First-principles data

[MACE-MPA-0 (machine-learned potential)] CoCu3 in C2/m: average volume per atom = 12 A^3/atom
[SevenNet-l3i5 (machine-learned potential)] LuAl in Pm-3m, -1.6% uniaxial deformation along [001]: average volume per atom = 22 A^3/atom
[optPBE-vdW] CaIr3B in Pm-3m: average volume per atom = 15 A^3/atom
[WC] AgScS2 in I-42d: average volume per atom = 23 A^3/atom